Relaxed structures from a DFT study of these cases:
- an O vacancy with added H near the interface of amorphous HfO2 on amorphous InGaZnO4
- an O vacancy near the interface of amorphous HfO2 on amorphous InGaZnO4

They can include metastable forms and reference structures, such as a clean host or a free molecule. Learned potentials proposed many of the starting structures, and made any amorphous part.

A periodic cell (Ga20HHf40In20O159Zn20, charge +3), relaxed in r2SCAN:
260
Lattice="11 0 0 0 11 0 0 0 26.3517" pbc="T T T"
O 7.871 1.014 0.063
O 6.074 8.368 0.11
In 1.744 9.287 0.258
O 4.401 5.697 0.438
O 5.209 0.054 0.462
Ga 0.87 4.358 0.73
O 3.462 8.248 0.692
O 10.334 5.566 0.804
In 9.481 2.161 0.906
Zn 5.258 2 1.01
O 0.226 7.931 1.132
O 7.636 9.758 1.542
Zn 6.995 7.514 1.626
O 7.208 5.436 1.681
In 4.851 9.56 1.845
In 1.899 1.042 1.914
In 9.707 9.553 1.867
O 0.758 10.287 1.855
O 0.866 2.902 2.039
O 1.847 5.424 1.966
Zn 7.284 0.575 2.083
O 3.684 2.143 2.192
Ga 9.027 5.509 2.205
In 3.68 6.582 2.236
O 8.805 7.451 2.321
O 6.674 2.414 2.354
Ga 0.698 6.811 2.529
O 9.273 0.846 2.648
O 9.253 3.662 2.645
Zn 2.883 3.759 2.842
O 5.386 7.749 2.817
O 3.216 10.461 2.837
Zn 6.224 4.202 2.858
O 2.024 7.853 3.199
O 4.517 4.801 3.393
O 5.853 10.869 3.406
O 10.476 5.933 3.629
Ga 1.615 9.653 3.565
Zn 4.245 0.963 3.716
In 0.111 3.855 3.816
Zn 8.157 2.469 3.865
O 10.362 9.294 3.937
O 1.238 0.658 4.094
In 9.134 7.602 4.514
In 10.207 0.385 4.586
O 2.004 4.053 4.603
O 7.657 5.998 4.602
In 5.836 7.201 4.803
Ga 6.856 10.386 4.837
O 3.742 6.737 4.901
O 7.327 8.67 5.011
O 6.791 3.275 5.071
O 8.187 0.679 5.237
O 10.197 2.621 5.192
O 3.769 1.795 5.4
In 3.798 4.664 5.446
O 2.094 9.497 5.413
Ga 3 8.01 5.939
Ga 7.269 4.812 5.959
In 2.046 0.649 6.083
Zn 5.492 2.118 6.071
O 5.989 0.072 6.333
O 5.613 5.551 6.395
O 9.927 7.539 6.471
O 10.975 10.769 6.504
O 4.719 8.457 6.664
Zn 0.399 8.837 6.71
Ga 10.645 3.021 6.93
Ga 7.795 0.963 7.085
O 1.817 7.421 7.213
O 0.092 4.756 7.318
O 8.38 4.882 7.429
Ga 4.867 10.124 7.439
O 3.285 4.362 7.521
Zn 1.812 5.569 7.466
Ga 9.794 6.088 7.536
O 1.033 1.931 7.63
O 6.509 2.201 7.735
O 3.157 10.741 7.724
O 9.232 2.143 7.78
Zn 5.29 6.937 7.773
O 8.491 10.615 8.136
In 10.459 0.398 8.473
O 6.962 7.299 8.653
O 0.674 9.546 8.826
In 7.846 3.408 8.969
O 5.709 10.371 9.044
Zn 2.179 2.211 9.107
Ga 4.395 4.414 9.057
In 7.525 9.161 9.188
O 4.199 6.313 9.286
O 10.272 6.68 9.278
Ga 2.452 9.981 9.289
Zn 5.589 1.324 9.397
O 4.039 2.643 9.558
O 6.157 4.522 9.694
Ga 10.915 8.33 9.997
O 3.696 8.877 10.1
O 2.273 0.473 10.305
O 7.275 1.85 10.33
O 10.19 1.007 10.458
O 9.211 3.912 10.48
In 6.336 6.497 10.501
O 9.304 9.112 10.531
Ga 9.605 5.678 10.692
Ga 3.192 7.143 10.715
O 1.567 2.763 10.954
O 1.377 7.843 11.036
O 6.601 8.862 11.13
Ga 4.987 9.851 11.173
In 8.42 0.41 11.296
O 2.894 5.306 11.262
O 5.185 0.692 11.388
O 8.178 6.463 11.448
Zn 0.765 0.704 11.581
In 3.482 1.851 11.613
Ga 1.448 4.352 11.759
Zn 6.308 2.586 11.925
O 10.907 5.298 11.936
O 4.84 6.719 12.006
In 9.618 3.106 12.382
In 8.476 8.369 12.399
O 4.703 3.431 12.49
O 0.428 10.05 12.555
Ga 4.094 5.152 12.727
O 4.255 9.388 12.815
O 7.863 2.036 12.945
Ga 1.031 8.385 12.927
O 8.314 10.444 13.099
O 10.886 1.703 13.264
O 2.693 1.016 13.355
O 10.316 7.608 13.368
O 1.917 6.808 13.467
Zn 5.437 8.045 13.472
O 1.487 4.034 13.599
O 7.237 7.589 13.864
Zn 10.395 10.784 13.944
O 9.647 4.332 14.049
H 6.966 5.652 13.991
Hf 0.07 5.805 14.04
Zn 3.256 10.314 14.158
O 6.883 4.747 14.359
Hf 1.571 2.211 14.495
O 4.015 5.424 14.567
Hf 7.615 0.941 14.729
O 1.807 8.934 14.805
O 5.915 2.339 15.3
Hf 2.819 7.181 15.314
O 4.678 7.975 15.293
Zn 8.301 7.61 15.368
O 9.223 10.983 15.468
O 0.873 0.394 15.617
Hf 5.205 4.187 15.627
O 3.275 2.633 15.697
O 9.613 6.241 15.655
O 8.649 2.396 15.776
Hf 8.547 4.396 15.766
O 1.244 5.843 15.78
O 6.33 10.837 15.783
O 3.805 10.505 16.045
O 0.637 2.873 16.23
Hf 4.712 1.211 16.597
Hf 10.242 1.339 16.673
Hf 5.493 9.198 16.68
O 6.834 5.051 16.842
Hf 1.177 9.682 16.797
O 7.401 8.292 16.898
O 10.622 8.197 17.136
O 2.443 8.013 17.164
Hf 0 6.189 17.339
O 9.788 4.51 17.43
Hf 2.207 3.349 17.494
O 4.365 4.155 17.463
O 10.481 10.65 17.837
O 4.986 7.572 17.973
O 5.967 1.607 18.096
O 3.452 1.901 18.219
Hf 8.98 8.924 18.232
Hf 6.516 6.401 18.328
O 2.168 10.352 18.348
O 9.432 1.976 18.404
O 1.629 5.117 18.369
O 5.027 10.094 18.489
O 7.932 10.543 18.675
O 1.069 2.375 18.864
Hf 3.427 8.633 19.064
Hf 5.156 3.196 19.247
O 8.146 7.238 19.162
Hf 10.181 3.675 19.336
O 10.543 6.098 19.34
O 5.724 5.255 19.66
Hf 6.326 0.33 19.845
Hf 9.642 0.444 19.768
Hf 2.522 0.851 19.779
O 1.604 7.887 19.762
O 9.93 9.156 19.988
O 6.81 2.529 20.248
O 8.612 4.635 20.204
Hf 1.371 5.898 20.346
O 4.547 1.343 20.419
O 0.529 0.228 20.645
O 4.216 7.598 20.639
O 3.012 9.993 20.647
O 4.018 3.85 20.782
O 9.736 2.26 20.854
O 0.465 4.149 20.888
Hf 9.223 6.485 20.926
O 8.094 0.254 21.063
Hf 0.712 9.184 21.147
O 6.004 9.885 21.43
O 2.285 1.989 21.5
Hf 4.622 5.721 21.619
O 0.097 7.016 21.721
Hf 7.682 3.546 21.758
O 7.995 7.756 21.863
Hf 0.42 2.28 21.998
O 2.518 5.96 21.979
O 6.521 5.203 22.171
Hf 4.189 9.22 22.282
Hf 4.15 2.353 22.375
Hf 7.922 9.727 22.417
O 2.073 8.69 22.612
O 10.11 9.546 22.593
O 8.927 5.36 22.698
O 4.062 0.221 22.855
O 6.215 2.48 22.89
O 5.092 7.348 23.069
O 4.16 4.306 23.218
O 8.781 2.814 23.339
O 0.611 0.81 23.506
Hf 7.216 6.672 23.523
Hf 1.535 6.951 23.473
O 0.471 3.41 23.624
O 8.514 0.04 24.042
O 7.221 8.716 24.09
O 3.3 2.122 24.339
Hf 9.697 4.385 24.418
Hf 10.399 10.409 24.438
O 3.983 9.239 24.506
O 6.127 0.296 24.556
Hf 7.313 1.977 24.591
O 0.083 6.009 24.56
O 2.953 6.334 24.709
Hf 4.137 0.219 24.887
O 5.901 5.809 24.873
O 0.616 8.607 24.908
Hf 1.222 2.03 25.074
O 8.541 6.291 25.099
Hf 3.996 4.33 25.2
Hf 4.598 7.397 25.341
O 8.236 3.581 25.672
O 5.575 3.061 25.752
Hf 7.26 9.999 25.79
Hf 10.159 7.256 25.857
O 9.286 9.202 25.913
O 10.793 0.766 25.971
O 10.747 3.29 25.978
O 2.26 3.688 26.037
O 2.389 0.363 26.124
Zn 6.808 4.784 26.265

A periodic cell (Ga20HHf40In20O159Zn20, charge +3), relaxed in r2SCAN:
260
Lattice="11 0 0 0 11 0 0 0 26.3517" pbc="T T T"
O 7.866 1.01 0.067
O 6.07 8.372 0.117
In 1.746 9.292 0.247
O 4.397 5.701 0.446
O 5.21 0.055 0.464
Ga 0.882 4.365 0.73
O 3.458 8.251 0.702
O 10.346 5.577 0.812
In 9.476 2.168 0.894
Zn 5.265 2 1.003
O 0.229 7.942 1.129
O 7.644 9.757 1.545
Zn 7.004 7.525 1.629
O 7.217 5.446 1.679
In 4.853 9.562 1.845
In 1.911 1.047 1.906
In 9.715 9.556 1.862
O 0.765 10.294 1.854
O 0.89 2.914 2.045
O 1.851 5.432 1.97
Zn 7.288 0.576 2.078
O 3.695 2.149 2.186
Ga 9.034 5.521 2.207
In 3.685 6.587 2.245
O 8.812 7.458 2.33
O 6.678 2.418 2.356
Ga 0.701 6.82 2.525
O 9.275 0.862 2.644
O 9.264 3.674 2.64
Zn 2.881 3.76 2.84
Zn 6.223 4.209 2.833
O 5.395 7.755 2.822
O 3.226 10.469 2.842
O 2.024 7.856 3.211
O 4.521 4.796 3.386
O 5.867 10.873 3.407
O 10.483 5.946 3.635
Ga 1.621 9.66 3.558
Zn 4.265 0.976 3.704
In 0.12 3.871 3.808
Zn 8.162 2.488 3.851
O 10.37 9.309 3.938
O 1.25 0.679 4.082
In 9.149 7.614 4.524
In 10.22 0.408 4.568
O 2.008 4.064 4.611
O 7.669 6.016 4.612
In 5.853 7.216 4.807
Ga 6.876 10.401 4.836
O 3.76 6.736 4.891
O 7.344 8.686 5.026
O 6.814 3.287 5.076
O 8.206 0.692 5.241
O 10.214 2.644 5.191
O 3.792 1.824 5.385
In 3.817 4.659 5.434
O 2.102 9.51 5.405
Ga 3.007 8.015 5.911
Ga 7.282 4.826 5.964
In 2.064 0.684 6.057
Zn 5.515 2.133 6.063
O 6.004 0.093 6.328
O 5.622 5.556 6.405
O 9.938 7.56 6.49
O 10.996 10.789 6.481
O 4.728 8.465 6.648
Zn 0.42 8.851 6.691
Ga 10.668 3.063 6.921
Ga 7.824 0.999 7.081
O 1.838 7.432 7.201
O 0.106 4.788 7.356
O 8.397 4.9 7.432
Ga 4.864 10.139 7.406
O 3.299 4.358 7.506
Zn 1.837 5.581 7.452
O 1.065 1.97 7.611
Ga 9.798 6.115 7.566
O 6.531 2.226 7.733
O 3.158 10.762 7.691
O 9.257 2.179 7.77
Zn 5.29 6.952 7.773
O 8.507 10.672 8.173
In 10.512 0.438 8.424
O 6.985 7.317 8.623
O 0.679 9.56 8.81
In 7.873 3.429 8.974
Ga 4.439 4.421 9.013
O 5.691 10.381 9.02
Zn 2.199 2.262 9.103
In 7.508 9.191 9.156
O 4.187 6.311 9.272
O 10.23 6.716 9.322
Ga 2.455 10.01 9.255
Zn 5.619 1.327 9.372
O 4.083 2.657 9.537
O 6.188 4.564 9.67
Ga 10.891 8.376 9.99
O 3.682 8.876 10.051
O 2.303 0.506 10.271
O 7.34 1.809 10.301
O 10.317 1.077 10.39
O 9.161 3.969 10.528
In 6.422 6.531 10.49
O 9.287 9.192 10.53
Ga 3.151 7.155 10.647
Ga 9.626 5.715 10.77
O 1.649 2.825 10.977
O 1.349 7.824 11.005
O 6.589 8.867 11.091
Ga 4.974 9.839 11.146
In 8.573 0.378 11.156
O 2.926 5.365 11.312
O 5.202 0.677 11.38
O 8.213 6.536 11.538
Zn 0.827 0.741 11.589
In 3.51 1.855 11.592
Zn 6.35 2.453 11.896
Ga 1.513 4.376 11.864
O 10.913 5.227 12.008
O 4.973 6.708 12.019
In 9.589 3.131 12.419
O 4.792 3.396 12.44
In 8.467 8.465 12.459
O 0.452 10.059 12.518
Ga 4.294 5.12 12.585
O 4.135 9.344 12.739
Ga 1.017 8.382 12.888
O 7.835 2.138 13.032
O 8.418 10.584 13.02
O 10.911 1.731 13.228
O 2.684 1.01 13.311
O 10.296 7.62 13.308
Zn 5.379 8.072 13.445
O 1.854 6.822 13.49
O 1.631 4.04 13.702
Zn 10.397 10.793 13.904
O 7.161 8.236 13.993
O 9.646 4.315 14.107
Hf 10.978 5.862 14.084
Zn 3.233 10.319 14.124
H 2.936 4.676 14.352
Hf 1.562 2.136 14.536
O 3.817 5.193 14.484
Hf 7.64 0.914 14.719
O 6.893 5.162 14.779
O 1.76 8.966 14.818
Zn 7.755 7.042 15.255
Hf 2.735 7.252 15.335
O 4.662 7.795 15.285
O 5.894 2.389 15.367
O 9.249 10.981 15.444
O 0.865 0.394 15.62
O 3.204 2.493 15.748
Hf 5.346 4.234 15.731
O 9.552 6.245 15.678
O 8.627 2.364 15.796
Hf 8.535 4.369 15.839
O 1.212 5.864 15.784
O 6.345 10.85 15.813
O 3.851 10.436 15.976
O 0.599 2.876 16.236
Hf 4.708 1.16 16.625
Hf 5.515 9.134 16.628
Hf 10.223 1.345 16.682
Hf 1.125 9.686 16.824
O 7.337 8.09 16.917
O 6.858 4.826 17.184
O 2.404 8.029 17.173
O 10.626 8.182 17.184
Hf 10.969 6.178 17.357
Hf 2.191 3.316 17.505
O 4.298 4.174 17.462
O 9.784 4.498 17.474
O 10.466 10.645 17.829
O 4.941 7.557 17.971
O 5.969 1.614 18.111
Hf 8.932 8.864 18.196
O 3.464 1.901 18.253
O 2.173 10.365 18.332
O 9.411 1.955 18.416
O 1.602 5.1 18.368
Hf 6.499 6.404 18.395
O 5.034 10.098 18.404
O 7.912 10.495 18.643
O 1.056 2.348 18.871
Hf 3.428 8.636 19.055
Hf 5.157 3.217 19.246
O 8.129 7.233 19.221
Hf 10.165 3.651 19.359
O 10.534 6.102 19.36
O 5.652 5.296 19.739
Hf 6.324 0.333 19.822
Hf 9.641 0.401 19.754
Hf 2.526 0.844 19.791
O 1.611 7.876 19.761
O 9.922 9.139 19.954
O 8.611 4.63 20.232
O 6.8 2.546 20.258
Hf 1.363 5.886 20.339
O 4.557 1.33 20.427
O 0.528 0.203 20.642
O 3.034 9.994 20.631
O 4.216 7.619 20.651
O 4.007 3.826 20.792
O 9.738 2.225 20.859
O 0.461 4.135 20.896
Hf 9.222 6.483 20.948
O 8.081 0.238 21.032
Hf 0.691 9.165 21.136
O 5.998 9.879 21.421
O 2.28 1.972 21.508
Hf 4.613 5.719 21.631
O 0.096 7.016 21.729
Hf 7.666 3.55 21.773
O 7.992 7.757 21.883
Hf 0.414 2.264 21.999
O 2.511 5.957 21.975
O 6.516 5.199 22.201
Hf 4.186 9.211 22.273
Hf 4.149 2.345 22.373
Hf 7.901 9.729 22.413
O 2.066 8.691 22.6
O 10.095 9.548 22.582
O 8.923 5.367 22.721
O 4.059 0.213 22.857
O 6.21 2.472 22.901
O 5.09 7.349 23.078
O 4.156 4.299 23.224
O 8.776 2.816 23.344
O 0.614 0.801 23.509
Hf 7.213 6.674 23.536
Hf 1.536 6.954 23.468
O 0.463 3.401 23.626
O 8.508 0.045 24.036
O 7.213 8.72 24.097
O 3.299 2.115 24.342
Hf 9.702 4.38 24.42
Hf 10.392 10.409 24.428
O 3.965 9.234 24.515
O 6.124 0.29 24.557
Hf 7.311 1.972 24.594
O 0.082 6.01 24.558
O 2.95 6.334 24.71
Hf 4.134 0.214 24.883
O 5.895 5.809 24.884
O 0.614 8.61 24.901
Hf 1.224 2.03 25.074
O 8.535 6.291 25.12
Hf 4.003 4.331 25.202
Hf 4.59 7.397 25.349
O 8.248 3.572 25.684
O 5.584 3.063 25.752
Hf 7.258 9.997 25.791
Hf 10.161 7.257 25.855
O 9.285 9.203 25.91
O 10.785 0.769 25.966
O 10.757 3.296 25.986
O 2.266 3.687 26.038
O 2.388 0.365 26.127
Zn 6.826 4.791 26.26

A periodic cell (Ga20HHf40In20O159Zn20, charge +3), relaxed in r2SCAN:
260
Lattice="11 0 0 0 11 0 0 0 26.3517" pbc="T T T"
O 7.877 1.02 0.058
O 6.079 8.38 0.112
In 1.75 9.301 0.247
O 4.401 5.708 0.441
O 5.221 0.057 0.459
Ga 0.881 4.363 0.73
O 3.463 8.257 0.693
O 10.351 5.582 0.802
In 9.486 2.165 0.896
Zn 5.268 2.003 0.994
O 0.23 7.944 1.126
O 7.657 9.764 1.538
Zn 7.003 7.516 1.619
O 7.219 5.442 1.665
In 4.861 9.56 1.84
In 1.914 1.046 1.907
In 9.719 9.542 1.864
O 0.765 10.295 1.857
O 0.888 2.909 2.044
O 1.855 5.427 1.971
Zn 7.289 0.575 2.079
O 3.698 2.148 2.186
Ga 9.037 5.517 2.196
In 3.688 6.584 2.241
O 6.679 2.414 2.346
O 8.809 7.452 2.326
Ga 0.704 6.818 2.52
O 9.27 3.676 2.631
O 9.266 0.88 2.667
Zn 2.889 3.76 2.845
Zn 6.227 4.205 2.819
O 5.396 7.749 2.818
O 3.233 10.47 2.832
O 2.033 7.853 3.197
O 4.531 4.789 3.393
O 5.875 10.863 3.411
O 10.488 5.942 3.63
Ga 1.638 9.655 3.559
Zn 4.274 0.973 3.701
Zn 8.179 2.472 3.842
In 0.122 3.864 3.812
O 10.364 9.29 3.935
O 1.252 0.654 4.092
In 9.146 7.593 4.523
In 10.22 0.383 4.579
O 2.012 4.053 4.615
O 7.671 5.983 4.598
In 5.85 7.18 4.8
Ga 6.874 10.37 4.842
O 3.759 6.713 4.891
O 7.335 8.651 5.027
O 6.832 3.242 5.078
O 10.212 2.624 5.185
O 8.214 0.635 5.272
O 3.795 1.807 5.389
O 2.128 9.489 5.402
In 3.818 4.635 5.45
Ga 7.288 4.791 5.949
Ga 3.016 7.989 5.923
In 2.078 0.643 6.065
Zn 5.523 2.098 6.062
O 5.997 0.052 6.337
O 5.63 5.523 6.396
O 9.926 7.524 6.492
O 10.998 10.735 6.484
O 4.734 8.417 6.675
Zn 0.42 8.804 6.708
Ga 10.662 3.023 6.922
Ga 7.815 0.946 7.104
O 1.83 7.394 7.19
O 0.096 4.751 7.359
O 8.385 4.867 7.431
Ga 4.868 10.095 7.425
O 3.31 4.35 7.539
Zn 1.828 5.543 7.46
O 1.067 1.928 7.598
Ga 9.79 6.081 7.572
O 6.521 2.187 7.739
O 3.161 10.718 7.711
O 9.253 2.135 7.768
Zn 5.303 6.897 7.788
O 8.49 10.637 8.232
In 10.515 0.385 8.417
O 6.982 7.227 8.68
O 0.685 9.508 8.822
In 7.861 3.401 8.961
O 5.705 10.337 9.033
Zn 2.195 2.184 9.102
Ga 4.411 4.39 9.089
In 7.505 9.107 9.177
O 4.231 6.279 9.32
O 10.215 6.684 9.324
Ga 2.463 9.946 9.278
Zn 5.607 1.286 9.378
O 4.064 2.616 9.57
O 6.167 4.468 9.785
Ga 10.915 8.324 10.015
O 3.7 8.831 10.076
O 2.31 0.448 10.284
O 7.33 1.792 10.291
O 10.308 1.033 10.37
O 9.141 3.936 10.523
O 9.295 9.132 10.539
In 6.349 6.476 10.559
Ga 3.205 7.104 10.739
Ga 9.576 5.692 10.764
O 1.608 2.745 10.951
O 1.384 7.783 11.021
In 8.552 0.332 11.098
O 6.579 8.823 11.115
Ga 4.976 9.828 11.156
O 2.923 5.255 11.301
O 5.198 0.673 11.377
Zn 0.807 0.702 11.575
In 3.494 1.826 11.612
O 8.169 6.491 11.565
Zn 6.325 2.566 11.804
Ga 1.451 4.319 11.784
O 10.893 5.234 11.963
O 4.84 6.68 12.057
In 9.552 3.095 12.414
In 8.499 8.418 12.463
O 0.466 10.014 12.5
O 4.746 3.373 12.598
Ga 4.093 5.112 12.794
O 4.162 9.368 12.765
Ga 1.057 8.346 12.903
O 7.766 2.146 13.006
O 8.423 10.562 12.976
O 10.851 1.674 13.218
O 2.671 1.023 13.346
O 10.341 7.571 13.299
Zn 5.391 8.054 13.445
O 1.932 6.779 13.475
O 1.513 4.016 13.621
Zn 10.478 10.74 13.933
O 7.183 8.225 13.998
O 9.689 4.265 14.11
Hf 0.053 5.795 14.06
Zn 3.22 10.308 14.142
H 5.199 2.579 14.256
Hf 1.502 2.183 14.501
Hf 7.684 0.81 14.603
O 4.027 5.422 14.639
O 7.014 5.172 14.788
O 1.781 8.922 14.798
O 5.651 2.514 15.137
Zn 7.857 7.083 15.276
Hf 2.801 7.188 15.33
O 4.674 7.956 15.301
O 9.228 10.897 15.421
O 0.811 0.367 15.574
O 9.614 6.235 15.654
O 6.263 10.961 15.714
O 8.53 2.319 15.752
O 3.087 2.429 15.785
Hf 8.59 4.354 15.82
Hf 5.37 4.483 15.779
O 1.242 5.836 15.788
O 3.772 10.47 16.029
O 0.523 2.852 16.23
Hf 4.591 1.194 16.633
Hf 10.164 1.315 16.646
Hf 5.557 9.207 16.624
Hf 1.164 9.683 16.792
O 7.373 8.164 16.912
O 6.887 4.967 17.2
O 2.417 8.015 17.169
O 10.643 8.21 17.158
Hf 10.991 6.209 17.338
Hf 2.141 3.328 17.49
O 4.289 4.191 17.454
O 9.797 4.529 17.477
O 10.468 10.659 17.817
O 5.943 1.7 18.025
O 4.972 7.627 17.961
Hf 8.968 8.919 18.18
O 3.434 1.942 18.271
O 2.163 10.381 18.335
O 9.415 1.982 18.391
O 1.603 5.115 18.371
Hf 6.521 6.488 18.449
O 5.036 10.177 18.391
O 7.916 10.545 18.613
O 1.041 2.383 18.888
Hf 3.427 8.665 19.038
Hf 5.145 3.254 19.233
O 8.165 7.3 19.232
Hf 10.173 3.678 19.345
O 10.545 6.138 19.351
Hf 9.651 0.439 19.746
O 5.644 5.324 19.731
Hf 6.329 0.374 19.799
Hf 2.517 0.864 19.801
O 1.623 7.901 19.76
O 9.939 9.197 19.948
O 6.805 2.563 20.224
O 8.61 4.662 20.216
Hf 1.37 5.909 20.331
O 4.562 1.356 20.409
O 0.534 0.241 20.648
O 4.23 7.647 20.633
O 3.032 10.017 20.628
O 9.733 2.258 20.847
O 4.011 3.848 20.795
O 0.452 4.17 20.901
Hf 9.241 6.5 20.946
O 8.089 0.261 21.016
Hf 0.703 9.193 21.132
O 6.006 9.912 21.392
O 2.284 1.999 21.512
Hf 4.618 5.74 21.628
O 0.107 7.045 21.725
Hf 7.677 3.562 21.753
O 8.002 7.773 21.877
Hf 0.413 2.292 21.995
O 2.521 5.982 21.967
O 6.524 5.212 22.19
Hf 4.197 9.232 22.259
Hf 4.158 2.366 22.369
Hf 7.91 9.748 22.397
O 2.079 8.715 22.596
O 10.102 9.566 22.576
O 8.931 5.379 22.713
O 4.069 0.231 22.847
O 6.223 2.485 22.883
O 5.098 7.365 23.064
O 4.164 4.314 23.223
O 8.791 2.828 23.325
O 0.611 0.821 23.503
Hf 7.22 6.688 23.526
Hf 1.544 6.977 23.463
O 0.474 3.418 23.626
O 8.514 0.063 24.024
O 7.214 8.741 24.082
O 3.304 2.127 24.337
Hf 9.709 4.392 24.411
Hf 10.396 10.421 24.423
O 0.088 6.025 24.546
O 3.981 9.248 24.504
O 6.131 0.308 24.552
Hf 7.326 1.982 24.579
O 2.956 6.349 24.704
Hf 4.142 0.227 24.876
O 5.901 5.827 24.876
O 0.622 8.622 24.897
Hf 1.23 2.038 25.07
O 8.541 6.306 25.11
Hf 4.003 4.341 25.201
Hf 4.596 7.411 25.34
O 5.585 3.075 25.747
O 8.249 3.585 25.663
Hf 10.167 7.266 25.846
Hf 7.263 10.009 25.784
O 9.289 9.21 25.897
O 10.796 0.772 25.967
O 10.757 3.298 25.982
O 2.268 3.695 26.036
O 2.396 0.372 26.123
Zn 6.825 4.794 26.245
